At the HSEsol level, Pd₄Au (Immm) (+1.5% equibiaxial strain in (010), other strain components zero) shows a calculated bandgap of 0.00 eV.

According to r2SCAN+rVV10, 3R-molybdenum diselenide ((0001) biaxial strain, ε = +1.2%) has an average volume per atom of 21.1 A^3/atom.

According to PET-MAD-S 1.6 (machine-learned potential), Sn₇S₂SeTe₄ (R3m) has an elastic tensor component C44 of 16.20 GPa, a VRH Poisson's ratio of 0.306, a polycrystalline longitudinal sound velocity of 2.759 km/s, an aggregate shear-wave velocity V_S of 1.459 km/s and an elastic-constant Debye temperature T_D of 156.5 K.

At the HSE12s level, SrSnN (P4/nmm) shows an average volume per atom of 20.8 A^3/atom.